Calculations on randomly placed O atoms on N sites in TaN (Fm-3m) (c = 2.9/100 per lattice site, or 6% relative to N sites only) with DFT-PBEsol (remark: the perfect host distorts too; part may come from the host's own distortion) yield an rms displacement u_rms of atoms from their lattice sites of 0.19 angstrom and a largest principal strain against the perfect crystal at equal volume (in any cell, uncertain by up to 2 points) of 3.0 %.

Calculations on a C atom (in a molecule with no bond to the surface; bonded to 3 H and Si; one of 3 alike) of intact adsorbed trimethyl(pyrrolidino)silane on α-cristobalite SiO2(101) slab with single (Q3) silanols at a coverage of 4.9 nm⁻² (adsorption density 0.61 nm⁻²) with r²SCAN ΔSCF on r²SCAN+rVV10 geometries (remark: its lab check passed, but had no case like this) yield a C 1s core-level binding energy (CLBE, from the surface's pre-adsorption vacuum level, aligned to one measured peak) of 289.62 eV.

With RPBE on rescaled rev-vdW-DF2 geometries, we obtain for N absorbed interstitially just under the Al-terminated (001) surface of CuAl2 (θ phase) (1.4 N atoms/nm², lowest-energy site 2.15–5 Å below the surface) (remark: the same calculation in rev-vdW-DF2 missed its lab check on pure metals) an E_abs = E(host + N) − E(host) − [E(NH3, gas) − 3/2 E(H2, gas)] of 0.36 eV and an energy difference ΔE with respect to N at the surface adsorption site of 0.54 eV.

Calculations on Ga on Zn's site in wurtzite ZnO (P63mc) (charge +1, no free-carrier scattering, 1e20 defects/cm³) with PBEsol (partly with r²SCAN force constants) + T-matrix and Boltzmann transport (remark: the same calculation in r2SCAN missed its lab check on dopants that give free carriers; the defect's scattering is probably a little low) yield a κ_lat perpendicular to c at 300 K of 41.5 W/(m·K) and a κ_L ∥ c at 300 K of 45.1 W/(m·K).

With LAK on r²SCAN geometries, we obtain for an In atom (neighbours O at 2.07, 2.09, 2.15, 2.34 and 2.36 Å; H at 2.18 Å; nearest metal Zn at 3.11 Å; 2.18 Å from the defect) at interstitial H (charge 0; as H on metal; nearest metals Zn at 1.8 Å, Zn at 2.0 Å, In at 2.2 Å, Zn at 3.1 Å and Zn at 3.1 Å) in amorphous In-Zn-O with In:Zn = 1:2 (remark: a learned potential made the glass; the structure isn't a minimum in HSE06; the isotropic part lacks core polarization; this form is never the stable one in HSE06) an isotropic hyperfine constant A_iso of ¹¹⁵In of -154 MHz, a ¹¹⁵In hyperfine coupling tensor principal component (smallest in magnitude) of -145 MHz, a principal hyperfine parameter A_ii of ¹¹⁵In (second largest in magnitude) of -157 MHz and a principal ¹¹⁵In hyperfine coupling constant of greatest magnitude of -160 MHz.

With DFT (LDA), we obtain for Al/Ta co-doped orthorhombic Pbcn HfO2 with 3.12% Al and 3.12% Ta on the cation sites (cell and ions relaxed to zero stress, single Hf30AlTaO64 SQS cell) (remark: not checked against measurements) a total energy difference with respect to the polar Pca2_1 polymorph of 96.4 meV per formula unit.

Calculations on near-interfacial H_i defect in an a-Al2O3/a-In3GaZn2O8 stack (5.8 Å deep in the amorphous Al2O3 measured from interface #1, number of bonds: 1 to O for charge +1 e, 2 to Al for charge -1 e) with TASK (remark: one site in one model; its depth differs with its charge; the same calculation in HSE06 missed its lab check) yield an effective correlation energy U_eff at charge state 0 of -3.31 eV.

Calculations on Sb on Si's site next to a vacancy of Si in diamond cubic Si (Fd-3m) (charge -2, spin 1/2, about D3d symmetry, nucleus: Si with 3 Si at 2.34 to 2.39 Å and 1 Sb at 2.82 Å, with the most spin, mean of 6 alike) with DFT-HSE06 (remark: probably depends on the cell's size; sensitive to the k-mesh) yield a net spin within the atom's Voronoi cell of 0.075 electrons, a spin-up minus spin-down s occupation in the atom's PAW sphere of 0.006 electrons, a p contribution to the site's PAW-sphere spin magnetisation of 0.021 electrons and a d-orbital spin population in the atom's PAW sphere of 0.001 electrons.

Calculations on gaseous MnMe(CO) (name: carbonyl(methyl)manganese) with PBE0-D3(BJ)//ωB97X-D3(BJ) (remark: not checked against measurements) yield an anion vertical detachment energy of 0.62 eV.

With r²SCAN-D4//PBE0-D3(BJ), we obtain for the gas-phase reaction SiH3(NMe2) → SiH4 + MeN=CH2 (remark: not checked against measurements) an enthalpy of reaction at 298 K of 136.8 kJ/mol.

Calculations on SiCl4 on fluorinated β-Ga2O3(010) (2.9 terminal F and 8.7 bridging F per nm²) (coverage 0.73 per nm², reacted: split into SiCl3 (on F) and Cl (on Ga), 1 Si-Cl bond opened) with r²SCAN+rVV10 (remark: not checked against measurements; the surface is metastable, as it has a lower form; other products may be lower) yield a reactive chemisorption energy, gas-phase reference (negative = exothermic) of -1.49 eV.

With rev-vdW-DF2, we obtain for Zr(N(CH3)2)2Cp adsorbed on Si-terminated ZrSi2(021) (axes c < a < b) a C–C bond distance in the adsorbate of 1.42 angstrom.